Calculated properties

Task: estimate the PBEsol ΔSCF on r²SCAN+rVV10 geometries result for a surface O atom (bonded to W of the adsorbate; accepting an H bond from O; 0.7 Å above the adsorbate-free surface's top heavy atom) beside the adsorbed product of the step O-H* + WCl5 → O-WCl4* + HCl on hydroxylated monoclinic HfO2(-111), with 2.3 terminal OH and 2.3 bridging OH per nm² (coverage 0.76 per nm²) (remark: its lab check passed, but had no case like this; the product may have lower forms).
Answer: O 1s BE (vs. E_vac of the adsorbate-free surface, one-point calibration to experiment) 536.30 eV and ΔBE(O 1s) vs. the substrate peak 0.95 eV

Task: estimate the r²SCAN ΔSCF on r²SCAN+rVV10 geometries result for an O atom (in C6H18N3O3Zr; bonded to H and O; donating an H bond to O) of the adsorbed product of the step O-Zr(NMe2)3* + O3 → O-Zr(NMe2)2(NMeCH2-OOOH)* (earlier: Zr(NMe2)4 binds at O-H and loses NMe2 as HNMe2) on hydroxylated α-cristobalite SiO2(101) (single silanols, 4.9 OH/nm²) (coverage 0.61 per nm²) (remark: its lab check passed, but had no case like this; the product may have lower forms; less sure, as electrons probably drifted into a level that the hole pulls down).
Answer: O 1s BE (vs. E_vac of the adsorbate-free surface, one-point calibration to experiment) 539.25 eV, ΔBE(O 1s) vs. the substrate peak 1.28 eV and final-state (screening) contribution to the O 1s binding energy shift from the substrate line -0.28 eV

Q: What does r²SCAN ΔSCF on r²SCAN+rVV10 geometries give for an O atom (bonded to C, and to Ti of the surface; accepting an H bond from O) of intact adsorbed acetylacetone (enol) on (001)-oriented anatase TiO2 after surface hydroxylation (4.7 × 10¹⁴ terminal OH groups/cm²) (coverage 0.78 per nm²) (remark: the real surface's full reconstruction is left out)?
A: The O 1s BE (vs. E_vac of the adsorbate-free surface, one-point calibration to experiment) is 537.58 eV, the ΔBE(O 1s) vs. the substrate peak is 1.93 eV, the initial-state term of ΔE_B(O 1s) relative to the substrate line is 0.66 eV and the final-state (screening) contribution to the O 1s binding energy shift from the substrate line is 1.27 eV.

Q: What does HSE06 ΔSCF on r²SCAN+rVV10 geometries give for a surface O atom (bonded to 2 Ga, and to Hf of the adsorbate; 0.1 Å below the adsorbate-free surface's top heavy atom) beside the adsorbed product of the step Hf(NMe2)4 → Hf(NMe2)3* + NMe2* on β-Ga2O3 (010) surface without adsorbates (coverage 0.73 per nm²) (remark: its lab check passed, but had no case like this; the surface is metastable, as it has a lower form; the product may have lower forms)?
A: The O 1s BE (vs. E_vac of the adsorbate-free surface, one-point calibration to experiment) is 536.82 eV and the ΔBE(O 1s) vs. the substrate peak is 0.53 eV.